Simulation summary

ZrPd2Si2 (space group I4/mmm) by r2SCAN meta-GGA -> density of states within about 0.2 eV of the Fermi level 0.488 states/eV per atom
MgNb2Ni3 (space group P4/mmm) by MGGAC -> density of states within about 0.2 eV of the Fermi level 0.679 states/eV per atom
V4Nb (space group R-3m) by WC -> density of states within about 0.2 eV of the Fermi level 1.727 states/eV per atom
CaLa2Te3 (space group P-3m1) by r²SCAN+SOC -> density of states within about 0.2 eV of the Fermi level 0.452 states/eV per atom
WMo2C3 (space group Amm2) by DFT (PBEsol) -> density of states within about 0.2 eV of the Fermi level 0.189 states/eV per atom, shear modulus (Hill average) 271.4 GPa, Young's modulus (Hill average) 659.3 GPa, Drude plasma energy (mean over directions) 3.828 eV, resistivity times mean free path, ρλ (mean over directions) 19.04 10⁻¹⁶ Ω m², Poisson's ratio (Hill average) 0.214
Ti3VCN3 (space group Pmm2) by DFT-LDA -> density of states within about 0.2 eV of the Fermi level 0.438 states/eV per atom
TaNbGe (space group Fmmm), +2% uniaxial strain along [001] by DFT (PBEsol) -> density of states within about 0.2 eV of the Fermi level 0.682 states/eV per atom, energy relative to the unstrained cell 5.346 meV/atom, uniaxial stress, positive in tension 5.009 GPa
VO2At (space group Cmcm) by r²SCAN+D3(BJ) -> density of states within about 0.2 eV of the Fermi level 0.263 states/eV per atom, spin polarisation near the Fermi level 53.60 %, largest spin moment on one atom 0.858 μB
Mg4IrCu (space group I422), at 2.5 GPa by vdW-DF-cx -> density of states within about 0.2 eV of the Fermi level 0.223 states/eV per atom
Ga3NAs2 (space group Imm2) by HSE06 hybrid DFT -> density of states within about 0.2 eV of the Fermi level 0.010 states/eV per atom
Au3AgZn4 (space group R-3m), +3.38% shear strain between [0001] and [11-20] by MS-B86bl -> density of states within about 0.2 eV of the Fermi level 0.234 states/eV per atom
CaIr2Al3 (space group P4/mmm) by r2SCAN meta-GGA -> density of states within about 0.2 eV of the Fermi level 0.235 states/eV per atom
NbTi2C2 (space group R-3m) by DFT (PBEsol) -> density of states within about 0.2 eV of the Fermi level 0.749 states/eV per atom, Drude plasma energy (mean over directions) 3.460 eV, Drude plasma energy (in the basal plane) 3.399 eV, Drude plasma energy (along c) 3.578 eV, resistivity times mean free path, ρλ (mean over directions) 11.87 10⁻¹⁶ Ω m², resistivity times mean free path, ρλ (in the basal plane) 11.72 10⁻¹⁶ Ω m²
CaNi3In2 (space group P6/mmm) by DFT-LDA -> density of states within about 0.2 eV of the Fermi level 0.397 states/eV per atom
BaAu3Si (space group R3m) by DFT (PBEsol) -> density of states within about 0.2 eV of the Fermi level 0.308 states/eV per atom, Drude plasma energy (mean over directions) 4.788 eV, Drude plasma energy (in the basal plane) 4.663 eV, Drude plasma energy (along c) 5.029 eV, resistivity times mean free path, ρλ (mean over directions) 18.61 10⁻¹⁶ Ω m², resistivity times mean free path, ρλ (in the basal plane) 19.73 10⁻¹⁶ Ω m²
Pt6AuAs (space group Fm-3m), on the lattice of Pt6AuSb by DFT-LDA -> density of states within about 0.2 eV of the Fermi level 1.001 states/eV per atom
YZrB4 (space group P6/mmm) by DFT (PBEsol) -> density of states within about 0.2 eV of the Fermi level 0.236 states/eV per atom, shear modulus (Hill average) 202.2 GPa, Young's modulus (Hill average) 458.1 GPa, elastic constant C11 489.4 GPa, elastic constant C12 45.80 GPa, elastic constant C13 102.6 GPa
SnPtS2Te2 (space group P2/m), -3.6% uniaxial strain along [100], other dimensions held by rVV10 (remark: doubtful: it relaxed to a cell whose proportions differ from the given one's by over 8%) -> density of states within about 0.2 eV of the Fermi level 0.290 states/eV per atom, energy relative to the unstrained cell 4.319 meV/atom, uniaxial stress, positive in tension -1.543 GPa
MnGa2In6 (space group P-62m) by PBEsol+SOC -> density of states within about 0.2 eV of the Fermi level 0.609 states/eV per atom, largest spin moment on one atom 3.503 μB, largest orbital moment on one atom, in size 0.022 μB
Si3C (space group C2/m), +0.75% biaxial strain in the (001) plane by HSE06 hybrid DFT -> density of states within about 0.2 eV of the Fermi level 0.119 states/eV per atom, energy relative to the unstrained cell 1.104 meV/atom, mean in-plane stress, positive in tension 1.578 GPa
D019 LaAl3 by r2SCAN meta-GGA (remark: doubtful) -> density of states within about 0.2 eV of the Fermi level 0.290 states/eV per atom
Ag3Au2Zn (space group P4/mmm), on the lattice of Mg3Au2Zn by BLYP -> density of states within about 0.2 eV of the Fermi level 0.292 states/eV per atom
CrB-type ScSi, at 2.5 GPa by HSE06 hybrid DFT -> density of states within about 0.2 eV of the Fermi level 0.396 states/eV per atom, mean Fermi velocity 5.740 10⁵ m/s
LaHg3Al (space group I4mm) by DFT (PBEsol) -> density of states within about 0.2 eV of the Fermi level 0.423 states/eV per atom, shear modulus (Hill average) 26.33 GPa, Young's modulus (Hill average) 70.79 GPa, elastic constant C11 103.9 GPa, elastic constant C12 51.23 GPa, elastic constant C13 67.15 GPa